According to LDA, hexagonal ScRuP in P6̄2m has a density of states within about 0.4 eV of the Fermi level of 0.367 states/eV per atom.

At the PBEsol level, rhombohedral GaAl₃N₂As₂ in R3m shows a density of states within about 0.4 eV of the Fermi level of 0.170 states/eV per atom.

At the PBEsol level, rhombohedral MgY₂ in R32 shows a density of states within about 0.4 eV of the Fermi level of 1.295 states/eV per atom.

At the r²SCAN level, I on the Se site (site 3 of 3) in trigonal Ta₂SSe₃ in P3m1 (on 1 of 12 sublattice sites) (remark: doubtful: the cells may differ in a second way, such as a distortion that only some of them made, so their differences needn't come from the stated change) shows a density of states within about 0.4 eV of the Fermi level of 0.474 states/eV per atom.